First-principles data

PET-OMat-S (machine-learned potential) predicts that the V_{S}^{0} defect (site 3 of 3) in Cd6ZnS7 [R3] (28-atom supercell, elemental reference states) has a formation energy of 2.69 eV.
HSE06@PBE gives a (110) slab of CaO (8.6 Å slab) a calculated smallest direct gap of 3.428 eV. Experimentally, bulk CaO (NaCl type, Fm-3m) has a smallest direct gap of 6.88 eV (single crystal, 2 K, direct gap at X point).
LDA predicts that a sheet of As2Se3 [R-3m] (2 layers) has a calculated smallest direct gap of 0.509 eV. In the lab, bulk As2Se3 (phase not stated) shows a smallest direct gap of 2.2 eV (single crystal, optical absorption and photoconduction).
PET-OMAD-S+D3(BJ) (machine-learned potential) gives ordered BiSbS1.5Te0.5Se [Cm] a ΔHf of -0.32 eV per atom.
LDA gives the In_{Sn} defect (site 3 of 3) in HfSn3S7Se [Pm] (substitution level 1/6) (remark: doubtful: it includes the strain energy of another functional's geometry) a substitution energy E_sub of 0.38 eV.
vdW-DF-cx gives a (010) slab of VNbS4 [Cmmm] (4.1 Å slab) a workfunction of 5.27 eV.
PET-OMat-S+D3(BJ) (machine-learned potential) gives a (111) slab of Cu2O [Pn-3m] (7.3 Å slab) a γ_surf of 1.21 J/m^2.
PW91 predicts that hcp Cu has a DOS within ~0.2 eV of EF of 0.306 states/eV per atom and an average vF of 10.70 10⁵ m/s.
PBE gives the (110) surface of CoPd2Ni2 [I4mm] (7.4 Å film) a DOS within ~0.2 eV of EF of 1.440 states/eV per atom, a spin polarization ratio near the Fermi energy of -80.16 % and a maximum atom-resolved spin moment of 2.012 Bohr magnetons.
PBE predicts that the (001) surface of Pd4Se [P-421c] (11.3 Å film) has a DOS within ~0.2 eV of EF of 0.652 states/eV per atom.
LDA predicts that the As_{S} defect in a sheet of Cu2WS4 (25% As-doped) has a calculated maximum bandgap in the neighbourhood of the Fermi energy of 1.263 eV and a calculated electronic gap between occupied and empty levels of 0.000 eV.
SCAN predicts that the Ge_{N} defect in willemite-II Si3N4 [I-43d] (substitution level 1/16) (remark: doubtful: it includes the strain energy of another functional's geometry) has a substitution energy E_sub of 7.67 eV.